the gas-phase abstraction by OH from the ruthenium complex Ru(cymene)(chd), yielding Ru(cyclo[C(CH(CH₂)(CH₃))CHCHC(CH₃)CHCH])(chd) and H₂O (chd: 1,3-cyclohexadiene, cymene: p-cymene) was studied in r²SCAN-D4//ωB97X-D3(BJ) (remark: the same calculation in ωB97M-V missed its lab check on activation energies), where its enthalpy barrier at 298 K with respect to the free reactants on the doublet potential energy surface equals -31.0 kJ/mol.